DFT results

We ran r2SCAN+rVV10 on TlPrTe2 (No. 166) and found that its shear modulus is 20 GPa and its Young's modulus (Y) is 50 GPa.
When LaTa2Sb(PO4)4(SO4)2 (No. 1) is calculated with DFT-HSE06, the net magnetic moment μ is 0.00 μB/atom.
We ran DFT-r2SCAN on Ta2Mo3 (I4/mmm) and found that its net magnetic moment μ is 0.00 μB/atom.
When La27Ir17Zn (P1) is calculated with DFT-r2SCAN (remark: the magnetic order is undecided), the largest atomic magnetic moment is 0.03 μB, the saturation magnetisation μ_0M_s is 0.02 T and the magnitude of the spin polarisation of the Fermi-level density of states is 8 %.